First-principles data

According to DFT-PBEsol, 2H-CuCrO2 (↑↑↓↓ spin order) has a total magnetic moment per atom of 0.00 μB/atom. At the AM05 level, Co2Pt7 in No. 162 shows a total magnetic moment per atom of 0.68 μB/atom. At the WC level, CoCuP in No. 216 (same cell size and shape as CoCuAs) shows a total magnetic moment per atom of 0.00 μB/atom. At the PBEsol+SOC level, Mg2GdLi in I4/mmm shows a total magnetic moment per atom of 0.00 μB/atom. According to DFT-r2SCAN, VCrIr6 in No. 123 has a total magnetic moment per atom of 0.21 μB/atom. At the DFT (LDA) level, VSe in No. 63 (uniaxially strained by +3% along [010]) shows a total magnetic moment per atom of 0.00 μB/atom. According to WC, MnNiZn4Cd2 in P4/mmm has a total magnetic moment per atom of 0.39 μB/atom. At the PBEsol+SOC level, PbVS3 in No. 36 (in the ferromagnetic phase) shows a total magnetic moment per atom of 0.19 μB/atom. According to rev-vdW-DF2, ReTe2Cl12 in No. 2 has a total magnetic moment per atom of 0.20 μB/atom. At the DFT-HSE06 level, ScMnPb in No. 129 (same cell size and shape as ScMnGe) shows a total magnetic moment per atom of 1.25 μB/atom. According to DFT (LDA), MnPt4Zn3 in No. 47 has a total magnetic moment per atom of 0.55 μB/atom. At the DFT-PBEsol level, MgFeIrSn in No. 216 shows a total magnetic moment per atom of 0.06 μB/atom.